Computed values

r2SCAN run on orthorhombic Au₅Cu₈Pd (#65) finished: average volume per atom = 13.9 Å³ per atom
r2SCAN run on orthorhombic CoFe₂Mn (#25) finished: lattice parameter a = 2.886 Å, b-axis lattice constant = 4.085 Å, lattice constant c = 8.251 Å, theoretical density = 7.700 g/cm³, mean nearest-neighbour (NN) spacing = 2.444 Å, closest atom–atom distance = 2.384 Å
PBEsol run on monoclinic As₂B₄PSb (#8) finished: ΔEf = 0.01 eV/atom
PBEsol run on (112̄0) trigonal Al₂Cu₃Hf₂Ni surface (#156), 10.4 Å slab finished: computed Eg = 0.00 eV
r2SCAN run on monoclinic Ag₈Al₄Y (#12), Zn_Al defect, 1 of 8 replaced finished: average DOS within approximately ±0.4 eV of the Fermi level = 0.331 states/eV per atom
r2SCAN run on (110) tetragonal C₃NbTaV surface (#107), 6.5 Å slab finished: mean nearest-neighbour (NN) spacing = 2.094 Å, distance between the top and bottom atomic planes of the slab = 4.570 Å, closest atom–atom distance = 1.957 Å
BEEF-vdW run on monoclinic Na₄S₂Se₆SnTiZn₂ (#8) finished: computed Eg = 0.76 eV
r2SCAN run on monoclinic ordered Hf₀.₇₅Zr₀.₂₅Se₁.₅Te₀.₅ (#8), sheet, 2-layer finished: CBM depth below vacuum = 4.98 eV
r2SCAN run on Ca2Cu3 (P-3m1), (10-10) surface, 10.6 Å film finished: E_vac − EF = 3.13 eV
PBEsol run on orthorhombic CGe₂Si₂ (#44) (remark: without LO-TO splitting) finished: ω_max(Γ) = 565 1/cm
HSE06 run on tetragonal Sn₂Ta₅V (#115), Mn_V defect, 1 of 4 replaced (remark: doubtful: it includes the strain energy of another functional's geometry) finished: substitution energy = -0.15 eV
MVS run on monoclinic AsSbSe₂Y₄ (#10), neutral Yᵢ defect, 32-site supercell finished: average DOS within approximately ±0.4 eV of the Fermi level = 0.398 states/eV per atom
r2SCAN run on monoclinic S₅SeSr₆ (#12), Sc_Sr defect (site 1 of 2), 1 of 24 replaced (remark: doubtful) finished: substitution energy = 1.75 eV
HSE06 run on (001) orthorhombic FeNi₂ surface (#63), 8.7 Å slab (remark: doubtful: it includes the strain energy of another functional's geometry) finished: specific surface energy = 2.13 J m-2
PBEsol run on (111) cubic Mg₆NSi₂ surface (#225), 19.5 Å slab finished: E_vac − EF = 3.93 eV
PBEsol run on Ta3W2Mo (Cmmm), neutral Ta-on-W antisite (site 2 of 3), 36-atom cell finished: average DOS within approximately ±0.4 eV of the Fermi level = 0.748 states/eV per atom